First-principles data

zinc-blende GaSb (space group F-43m, cubic), migration of the nitrogen interstitial, -1 charge state by r2SCAN meta-GGA (remark: r2SCAN's barrier changed by -0.35 eV from the smaller supercell to the larger, so it may not be converged in the cell's size; The final single points moved r2SCAN's barrier by +0.31 eV, so it depends on the k-points, or on which electronic state a run finds) => migration barrier (in all three dimensions) 1.14 eV
4H-CSi (space group P63mc, hexagonal), migration of the boron interstitial, +1 charge state by HSE06 hybrid DFT => migration barrier (within the (0 0 1) plane) 1.01 eV
HfO2 (space group P21/c), Pd migration by the interstitial mechanism, monoclinic, charge 0 by HSE06 hybrid DFT => migration barrier (within the (1 0 0) plane) 2.50 eV
wurtzite BeO (space group P63mc, hexagonal), beryllium-vacancy-assisted migration of beryllium-site nickel, -2 charge state, unpaired electrons: 2 by r2SCAN meta-GGA => migration barrier (within the (0 0 1) plane) 1.79 eV, top of the highest hop in which the guest moves 0.51 eV, upper bound on the migration barrier (in all three dimensions) 1.92 eV
orthorhombic BBaBiO4 (space group Pnma, orthorhombic), migration of the barium interstitial, ion charge: 2, path: the easiest by HSE06 on a learned potential's paths => migration barrier 0.20 eV
BaF2, Ba migration by the vacancy mechanism, fluorite-type, charge -2 by r2SCAN meta-GGA (remark: not checked against measurements) => migration barrier (one hop, over the shortest distance, 4.38 Å) 2.07 eV
Si (space group Fd-3m), N migration by the interstitial mechanism, diamond-cubic, charge +1 by HSE06 hybrid DFT (remark: The lowest form's or the saddle's largest moves, in the smaller cell and then in HSE06, add up to over 0.8 Å, so HSE06's value is less sure) => migration barrier (along [0 1 1]) 1.44 eV
rutile GeO2, migration of the nitrogen interstitial, -1 charge state by r2SCAN meta-GGA (remark: this method missed its lab check) => migration barrier (in all three dimensions) 2.11 eV
zinc-blende AsGa (space group F-43m, cubic), arsenic-vacancy-assisted migration of arsenic-site tellurium, -2 charge state by r2SCAN meta-GGA => migration barrier (in all three dimensions) 3.23 eV, top of the highest hop in which the guest moves 3.09 eV
monoclinic O2Zr, oxygen-vacancy-assisted migration of oxygen-site fluorine, +3 charge state by HSE06 hybrid DFT (remark: The guest and the vacancy have formal charges of one sign, so they may repel, and be kept together only by the definition; this method missed its lab check) => migration barrier (within the (1 0 0) plane) 1.33 eV
wurtzite GaN, migration of the chlorine interstitial, +1 charge state by r2SCAN meta-GGA (remark: this method missed its lab check) => migration barrier (in all three dimensions) 1.03 eV
monoclinic AgO3P (space group P21/c, monoclinic), migration of the silver interstitial, ion charge: 1, path: the easiest by r2SCAN on a learned potential's paths => migration barrier 0.28 eV
rock-salt MgO, migration of the zinc interstitial, +2 charge state by r2SCAN meta-GGA (remark: this method missed its lab check) => migration barrier (in all three dimensions) 0.83 eV
hexagonal La2O3 (space group P-3m1, trigonal), oxygen-vacancy-assisted migration of oxygen-site fluorine, +3 charge state by r2SCAN meta-GGA (remark: The guest and the vacancy have formal charges of one sign, so they may repel, and be kept together only by the definition) => migration barrier (within the (0 0 1) plane) 0.65 eV, top of the highest hop in which the guest moves 0.50 eV, upper bound on the migration barrier (in all three dimensions) 0.74 eV
fcc Au (space group Fm-3m, cubic), migration of the helium interstitial by r2SCAN meta-GGA (remark: The final single points moved r2SCAN's barrier by -0.08 eV, so it depends on the k-points, or on which electronic state a run finds) => migration barrier (in all three dimensions) 0.06 eV
wurtzite OZn, migration of the hydrogen interstitial, +1 charge state by HSE06 hybrid DFT (remark: this method missed its lab check) => migration barrier (in all three dimensions) 0.75 eV
Al2O3, Sn migration by the vacancy mechanism, θ-phase, on Al's site, paired with a vacancy of Al, charge -2 by RPA+ on HSE06's orbitals (remark: The r2SCAN search in the smaller supercell gave a path whose top lies 0.3 eV above this path's highest saddle in that same cell; this method missed its lab check) => migration barrier (along [0 1 0]) 2.72 eV
zinc-blende TeZn (space group F-43m, cubic), migration of the bromine interstitial, -1 charge state by r2SCAN meta-GGA => migration barrier (in all three dimensions) 0.90 eV
ordered ferroelectric Hf0.5Zr0.5O2 (space group Pc, monoclinic), migration of the platinum interstitial, neutral by HSE06 hybrid DFT => migration barrier (along [1 0 0]) 0.84 eV
GaP (space group F-43m), N migration by the vacancy mechanism, zinc-blende, on P's site, paired with a vacancy of P, charge -1 by r2SCAN meta-GGA => migration barrier (in all three dimensions) 2.41 eV, top of the highest hop in which the guest moves 2.30 eV
tetragonal O3SrTi (space group I4/mcm, tetragonal), migration of the helium interstitial, neutral by HSE06 hybrid DFT => migration barrier (in all three dimensions) 0.81 eV
YF3 (space group Pnma), Ta migration by the interstitial mechanism, orthorhombic, charge +2, unpaired electrons: 1 by HSE06 hybrid DFT => migration barrier (along [0 1 0]) 1.48 eV
rhombohedral AlLaO3, migration of the oxygen vacancy, +2 charge state by CCSD(T) embedded in RPA+ (remark: not checked against measurements) => migration barrier (one hop, over the second shortest distance, 2.70 Å) 0.77 eV
monoclinic ClLa3O8Si2 (space group C2/c, monoclinic), migration of the lanthanum vacancy, ion charge: 3, path: the easiest by r2SCAN on a learned potential's paths => migration barrier 2.72 eV